First-principles data

Crystal; Space group; Theory; Remark; Result
Pb2ZrTiSe6; Cm; GW (G₀W₀@PBE); -; calculated band gap 1.04 eV
tetragonal Ca₂SnGeF₈; P4mm, #99; vdW-DF; doubtful: it includes the strain energy of another functional's geometry; formation energy -3.12 eV/atom